Crystal & Space group & System & Theory & Remark & Result \\
\hline
TaSn & P4/m & - & DFT-r2SCAN & - & formation energy 0.2 eV per atom \\
rhombohedral TiCa$_{4}$O$_{5}$ & R-3m & - & r2SCAN+U & - & maximum atomic magnetic moment μ$_{max}$ 1.29 Bohr magnetons; saturation magnetisation μ_0M_s 0.00 T; FM stabilisation energy against the most favourable competing order -103 meV per magnetic atom \\
rhombohedral Na$_{2}$B$_{6}$Se$_{3}$ & R-3c & - & diffusion Monte Carlo on cohesion (with LDA's fixed nodes) & - & cohesive energy E$_{coh}$ from diffusion quantum Monte Carlo 4.57 eV per atom \\
hexagonal Al$_{3}$Ni$_{2}$Y(20-21) surface & P6/mmm & spin-unpolarized & DFT-r2SCAN & - & surface energy 1.7 J m-2 \\
rhombohedral Mg$_{2}$AlCr$_{3}$O$_{12}$C$_{2}$ & R3 & - & DFT-r2SCAN & the magnetic order is undecided & magnetization M 0.1 Bohr magnetons per atom \\
Co4Ni3B3 & P63mc & (10-10) surface & DFT-r2SCAN & - & surface energy 2.4 J m-2 \\
NaLaAu2As2 & Pnnm & - & r2SCAN+rVV10 & - & shear modulus 35 GPa; modulus of elasticity 91 GPa \\
Sc8Ti10N21 & C2/m & - & DFT-r2SCAN & - & volume 11 Å³/atom \\